thermal ALD of Ti5Si3 on Si/Ti-terminated Ti5Si3(0001) from TiCpCl3, then Si3H8, doses: 10 Pa for 2 s then 100 Pa for 10 s, with 5 s purges; a mean-field microkinetic model on RPBE//rev-vdW-DF2 (worse than guessing on published processes) (remark: this model missed its lab check; the model has no sink for the precursor's carbon, so any that stays limits growth; no growth of Ti5Si3, with solid SiC favoured; that may be false, as this functional puts deposition too far uphill); net Si GPC at 400 °C: 0.00 atoms/nm²; net Ti GPC at 400 °C: 0.00 atoms/nm²